| compound | space group | theory | result |
|---|---|---|---|
| UNiP2 (uranium nickel phosphide) | P4/nmm | PBEsol | ΔH_f -0.82 eV per atom |
| Lu2BiO2 | I4/mmm | mBEEF | extinction coefficient at 589 nm 0.353; index of refraction n for 193 nm light 1.191; extinction coefficient at 193 nm 1.697 |